Calculated properties

the aqueous oxidation of the In-N bond of InCl2(H2O)-NH2 (a cluster model of InN) by H2O2 (3 further explicit waters, etchant at 1 mol/L, multistep oxidation) was studied in ωB97M-V/C-PCM//B3LYP-D4 (remark: this method missed its lab check; includes the metal's uptake of water; the metal may hold too few waters), where its ΔG(separated reactants → reactant complex) at 25 °C equals -21.6 kJ mol⁻¹ and its relative Gibbs energy of TS1 (In-O bond forming and H transfer, 25 °C, separated reactants taken as zero) equals 17.9 kJ mol⁻¹. the aqueous cleavage of the Ge-Ge bond of Ge(GeH3)(OH)2-GeH3 (a cluster model of germanium) by OH⁻ (6 further explicit waters, etchant at 1 mol/L, associative path) was studied in ωB97M-V/SMD//B3LYP-D4 (remark: this method missed its lab check), where its ΔG(separated reactants → reactant complex) at 25 °C equals 2.8 kJ mol⁻¹, its relative Gibbs energy of TS1 (Ge-O bond forming and H transfer, 25 °C, separated reactants taken as zero) equals 33.3 kJ mol⁻¹, its ΔG(INT1, adduct) at 25 °C relative to separated reactants equals 13.3 kJ mol⁻¹, its free energy of the second transition state (Ge–Ge bond breaking) with respect to the isolated reactants at 25 °C equals 52.9 kJ mol⁻¹, its Gibbs free energy of the second intermediate (bond cleaved, new group on the central atom) relative to the separated reactants at 25 °C equals 43.8 kJ mol⁻¹ and its Gibbs energy ΔG of transition state 3 (hydrogen transfer step) with respect to infinitely separated reactants at 25 °C equals 65.7 kJ mol⁻¹. the cleavage of the In–As bond by aqueous OH⁻ in the In(OH)2(H2O)-AsH2 cluster model of InAs (4 more waters included explicitly, 1 mol dm⁻³ etchant, proceeds by hydrolysis) was studied in PBE0-D3(BJ)/SMD//B3LYP-D4 (remark: this method missed its lab check; includes the metal's uptake of water; the metal may hold too few waters), where its ΔG(separated reactants → reactant complex) at 25 °C equals -43.7 kJ mol⁻¹, its free energy of TS1 with respect to the isolated reactants, In-As rupture, 25 °C equals 69.8 kJ mol⁻¹, its Int free energy relative to the separate reactants at 25 °C (bond broken, no new non-water group on the metal) equals 62.9 kJ mol⁻¹, its Gibbs energy ΔG of transition state 2 (transfer of hydrogen) relative to the infinitely separated reactants at 25 °C equals 70.5 kJ mol⁻¹ and its free energy of the product complex with respect to the isolated reactants at 25 °C equals 15.0 kJ mol⁻¹. aqueous-phase rupture of the Si–O linkage by H2O in titanium silicate modeled as the cluster SiF3-OTi(OH)3 (3 additional explicit water molecules, pure water, associative mechanism) was studied in r2SCAN-D4/SMD//B3LYP-D4 (remark: this method missed its lab check; includes the metal's uptake of water; the metal may hold too few waters; forms with a further bridge, which can be much lower, were left out), where its ΔG(separated reactants → reactant complex) at 25 °C equals -8.8 kJ mol⁻¹, its relative Gibbs energy of TS1 (Si-O bond forming and H transfer, 25 °C, separated reactants taken as zero) equals 25.6 kJ mol⁻¹, its ΔG(INT1, adduct) at 25 °C relative to separated reactants equals -15.2 kJ mol⁻¹, its Gibbs energy ΔG of transition state 2 (transfer of hydrogen) relative to the infinitely separated reactants at 25 °C equals 17.9 kJ mol⁻¹, its relative free energy at 25 °C of the adduct formed as the second intermediate, with the sum of the isolated reactants set to zero equals 16.3 kJ mol⁻¹ and its free energy of the product complex with respect to the isolated reactants at 25 °C equals -7.7 kJ mol⁻¹.